First-principles data

gas-phase reaction Hf(CH3O)3Cp + HOSiH2OSiH2OH → Hf(OSiH2OSiH2OH)(CH3O)2Cp + CH3OH, second reactant: a molecular model of a pair of neighbouring silanols; surface modeled: silica by ωB97X-D3(BJ) → H-O distance (new bond in the second product) 0.96 Å, H-O Mayer bond order (new bond in the second product) 0.98
Pca2₁ HfO2 with Lu on 6.25% and Ta on 6.25% of the cation sites, stress-free, one quasi-random Hf28Lu2Ta2O64 cell by DFT-HSE06 (remark: not checked against measurements) → mean optical permittivity 4.44
single N-for-O substitution in amorphous-phase InGaZnO4, at an O site originally bonded to In at 2.05 Å, In at 2.06 Å, In at 2.12 Å by HISS (remark: a learned potential made the glass; not checked against measurements, and a related check on crystals missed; a single hole may be bound too weakly; one site in one model; includes a lasting rearrangement of the glass) → effective correlation energy U 0.88 eV
gas-phase ion-pair formation e⁻ + Mo(iPrCp)2H2 → Mo(iPrCp)H2⁺ (rearranged) + iPrCp⁻ + e⁻ by ωB97M-V//ωB97X-D3(BJ) (remark: not checked against measurements) → thermochemical threshold energy at 0 K 9.57 eV
PtS2/Ga2S3 heterobilayer with polar α-In2Se3-type Ga2S3, 1×1 on 1×1 cells, the polar layer strained to fit, the polar layer's dipole towards PtS2, which lies on its fourfold side by r2SCAN+rVV10 (remark: not checked against measurements) → interlayer binding energy 17.27 meV/Å², interlayer spacing between the facing atomic planes 3.070 Å, electrostatic potential step (vacuum above minus below) 1.439 V, electron transfer from the polar layer to PtS2 5.77 ×10¹² cm⁻²
an O vacancy in amorphous Ga-Zn oxide (Ga:Zn = 1:1), 162-atom sample no. 3 by DFT-HSE06 (remark: a learned potential made the glass; not checked against measurements) → long-range migration barrier from the deepest site (charge +2) 1.62 eV
aqueous cleavage of the Ge-O bond of GeH(GeH3)2-OH (a cluster model of germanium) by HF with H3O⁺, 3 further explicit waters, etchant at 1 mol/L, its parts already together, associative path by LC-ωPBE-D3(BJ)/SMD//B3LYP-D4 (remark: this method missed its lab check; rough, as its top isn't a saddle) → Gibbs energy barrier at 25 °C (largest rise from the reactants or any minimum reached first) 13.6 kJ/mol, log10 of the Eyring rate per bond in s⁻¹ (25 °C, 1 mol/L of preassociated etchant) 10.4
aqueous-phase reaction between HF and Si(OSiH3)4 forming SiF(OSiH3)3 and SiH3(OH), undissociated molecules at 1 mol/L in pure water, no explicit solvent by DLPNO-CCSD(T)/CBS//B3LYP-D4 plus ωB97M-V/SMD solvation (remark: checked against only a few measurements; the continuum hydrates HF too weakly) → Gibbs energy of reaction at 25 °C -23.9 kJ/mol
cyclo[C(CH2CH3)CH2CH2CH2CH]* + * → cyclo[C(CH2CH3)CH2CH2CHCH]* + H* over Ir(111) by harmonic transition-state theory on r2SCAN+rVV10//rev-vdW-DF2 (remark: the same calculation in rev-vdW-DF2 missed its lab check on barriers) → log10 of the forward rate constant in s⁻¹ (200 °C) 10.1, log10 of the forward rate constant in s⁻¹ (300 °C) 10.6, log10 of the forward rate constant in s⁻¹ (400 °C) 11.0, log10 of the backward rate constant in s⁻¹ (300 °C, per site at unit coverages) 4.9, log10 of the reaction probability per collision from the gas (300 °C) 0.0
CuAu-I Ga0.5Al0.5As, O interstitial, an ordered alloy by DD-RSH-CAM → distance from the O atom to its nearest neighbour, Al (charge 0) 1.69 Å, distance from the O atom to its nearest neighbour, Al (charge -2) 1.80 Å
Si [Fd-3m], Fe on Si's site at the Frank partial of interstitial type, Burgers vector 1/3⟨111⟩, line along ⟨110⟩, fault plane (111), core structure: 5/7 ring, with every atom fourfold, one defect per 15.4 Å of line by DFT-r2SCAN (remark: this method missed its lab check) → binding energy to the dislocation (positive if they attract, Fermi level 0.16 eV above the valence band) 1.86 eV, binding energy to the dislocation (positive if they attract, Fermi level 0.42 eV above the valence band) 1.78 eV
gaseous Ru(CO)2(PH3), name: dicarbonyl(phosphine)ruthenium by ωB97M-V//ωB97X-D3(BJ) → Ru 4d share of the extra electron's orbital in the relaxed anion 41 %, C 2p share of the extra electron's orbital in the relaxed anion 18 %, Ru 5s share of the extra electron's orbital in the relaxed anion 10 %, P 3p share of the extra electron's orbital in the relaxed anion 9 %, O 2p share of the extra electron's orbital in the relaxed anion 7 %, P 3s share of the extra electron's orbital in the relaxed anion 5 %
gas-phase reaction AlCl(NH2)2 → AlCl(NH2) + NH2 by ωB97M(2)//PBE0-D3(BJ) (remark: not checked against measurements) → bond dissociation enthalpy at 298 K 449.9 kJ/mol
Si-N cleavage reaction in the SiN_x wet etch by aqueous HCl (model cluster SiF3-N(SiH3)2), 3 further explicit waters, etchant at 1 mol/L, its parts already together, associative path by LC-ωPBE-D3(BJ)/SMD//B3LYP-D4 (remark: this method missed its lab check) → Gibbs energy of the reactant complex relative to the separated reactants (25 °C) 28.8 kJ/mol, Gibbs energy of the first transition state relative to the separated reactants (Si-O forms, 25 °C) 48.9 kJ/mol, Gibbs energy of the first intermediate relative to the separated reactants (adduct, 25 °C) 38.2 kJ/mol, Gibbs energy of the second transition state relative to the separated reactants (H transfer, 25 °C) 42.3 kJ/mol, Gibbs energy of the second intermediate relative to the separated reactants (adduct, 25 °C) 41.1 kJ/mol, Gibbs energy of the third transition state relative to the separated reactants (H transfer, 25 °C) 47.6 kJ/mol
the first transition state in the aqueous cleavage of the Si-Si bond of Si(OH)-Si at a corner of a ten-atom cage cut from silicon and capped with H, as on a (111) face (a cluster model of silicon) by HF, 3 further explicit waters, etchant at 1 mol/L, associative path; at this point: Si-F forms and 2 H transfers by B3LYP-D4/C-PCM → Si-Si distance (bond to the leaving group) 2.457 Å, magnitude of the imaginary frequency 468 cm-1, Si-F distance (forming bond) 1.940 Å, angle between the forming bond and the bond to the leaving group 173 degrees
isolated neutral C–N diatomic system, lowest electronic state found, head-on collision, by centre-of-mass energy by scalar-relativistic CCSD(T) (remark: not checked against measurements) → distance of closest approach (at 1000 eV) 0.2046 Å, distance of closest approach (at 3000 eV) 0.1088 Å
clean CoSi2(111) surface with Si–Co–Si trilayer termination, Cl atom (in BCl2; bonded to B, and to Si of the surface) of reacted BCl3 (split into BCl2 (on Co and Si) and Cl (on Co and Si)), coverage 0.91 per nm² by RPBE ΔSCF on r2SCAN+rVV10 geometries (remark: its lab check passed, but had no case like this; other products may be lower) → core-level Cl 2p3/2 binding energy (from the Fermi level, calibrated to one measured line) 199.24 eV
coherent, periodic (111) multilayer of perovskite-phase SrTiO3 and BaZrO3, 3 and 1 cation planes in turn, stress-free, space group R3, pseudocubic axes a ≤ b ≤ c by PBEsol on r2SCAN+rVV10 geometries (remark: this method missed its lab check) → optical permittivity along a 5.90, optical permittivity along b 5.89, optical permittivity along c 5.89
amorphous In-Ga-Zn oxide (In:Ga:Zn = 2:1:1), O atom (bonded to 2 In and 1 Ga; 3.69 Å from the defect) at an O vacancy (charge +2; the missing O was bonded to 4 In; nearest metals In at 2.1 Å, In at 2.2 Å, In at 2.6 Å, In at 2.9 Å and In at 3.5 Å) by DFT-r2SCAN (remark: such values missed their lab check; a learned potential made the glass) → quadrupole coupling C_Q of ¹⁷O 4.84 MHz, field-gradient asymmetry η 0.10
unsupported 6-cation-layer HfO2 (100) slab cleaved from the antipolar Pbca phase, indexed on a 10.0 × 5.2 × 5.0 Å cell, with 4 H2O taken up on each face per 26 Å² cell by r2SCAN+rVV10 (remark: this method missed its lab check) → surface energy (mean of both faces, relative to the crystal and free H2O at 0 K) -1.00 J/m2, energy change from the bare film (per H2O taken up, negative if favorable) -1.383 eV
electron ionization of gaseous AlBr3(C2H4) with neutral loss of AlBr3 to leave C2H4⁺ and 2 free electrons by PBE0-D3(BJ)//ωB97X-D3(BJ) (remark: not checked against measurements) → thermochemical threshold energy at 0 K 10.79 eV
splitting of a free CH2FCN molecule into neutral CH2FC and N fragments, parent molecule: fluoroacetonitrile by PBE0-D3(BJ)//ωB97X-D3(BJ) (remark: not checked against measurements) → bond dissociation energy at 0 K 8.88 eV
AlMe3 adsorbed on GaN(0001), with three F for every four top Ga atoms, coverage 0.95 per nm², intact by ωB97M-V//r2SCAN+rVV10 (remark: not checked against measurements; the slab has an unscreened polarization field; at best metastable, as a reacted form is lower in r2SCAN+rVV10; a bond of the surface opens) → adsorption energy (against half a free Al2Me6 molecule) -2.92 eV
the gas-phase reaction [FeI2]2 → 2 FeI2 by ωB97M-V//PBE0-D3(BJ) (remark: spin-contaminated; a ground state's spin is unsure) → dissociation enthalpy at 298 K 157.6 kJ/mol, Gibbs energy of reaction at 298 K and 1 bar 106 kJ/mol, Gibbs energy of reaction at 500 K and 1 bar 69 kJ/mol, Gibbs energy of reaction at 700 K and 1 bar 31 kJ/mol